Computed values

[DD-PBE0 on HSE06 geometries] beta-Ga2O3 (C2/m, #12), C–Li defect pair (C_O–Li_i), charge 0, spin 1/2, on the O site with 4 Ga at a mean 2.01 Å, about C1 symmetry, nucleus: Ga with 5 O at 1.95 to 2.17 Å and 1 C at 2.05 Å, 2.05 Å from the atom with the most spin (remark: this charge is never the stable one): quadrupole coupling eQVzz/h of ⁶⁹Ga = -36.3 MHz, net spin on the atom (in its Voronoi cell) = 0.021 electrons
[HSE06] hexagonal GaN, Mg–Zn defect pair (MgGa–ZnGa), charge 0, spin 1, about Cs symmetry, nucleus: Ga with 4 N at 1.92 to 1.95 Å, 1.92 Å from the atom with the most spin, mean of 2 alike (remark: probably depends on the cell's size): quadrupole coupling eQVzz/h of ⁶⁹Ga = 4.75 MHz, field-gradient asymmetry η = 0.89, net spin on the atom (in its Voronoi cell) = -0.007 electrons, net s spin on the atom (in its PAW sphere) = -0.006 electrons, net p spin on the atom (in its PAW sphere) = -0.011 electrons, net d spin on the atom (in its PAW sphere) = 0.010 electrons